Computed values

We ran HSE06+D3(BJ) on HRhTe$_{2}$ (space group Pmn2$_{1}$) and found that its frequency of the lowest Γ-point optical mode (negative values denote imaginary frequencies) is 45.34 cm^-1.
When Al$_{2}$PdIr$_{2}$FeTi$_{2}$ (space group P$\bar{4}$m2) ((001)-plane biaxial strain: -2%) is calculated with r2SCAN meta-GGA, the frequency of the lowest Γ-point optical mode (negative values denote imaginary frequencies) is 110.6 cm^-1.
When Mg$_{5}$S$_{3}$SeTe (space group Imm2) (under an applied pressure of 0.5 GPa) is calculated with DFT (PBEsol), the frequency of the lowest Γ-point optical mode (negative values denote imaginary frequencies) is 43.57 cm^-1, the one-third of the trace of the high-frequency dielectric tensor is 4.659 and the directionally averaged long-wavelength refractive index is 2.158.
We ran DFT (PBEsol) on MnTiBa$_{2}$Se$_{6}$ (space group P$\bar{3}$m1) ((0001) plane strained biaxially by +2.25%, remaining dimensions unchanged) (remark: not the ground state) and found that its frequency of the lowest Γ-point optical mode (negative values denote imaginary frequencies) is -41.79 cm^-1.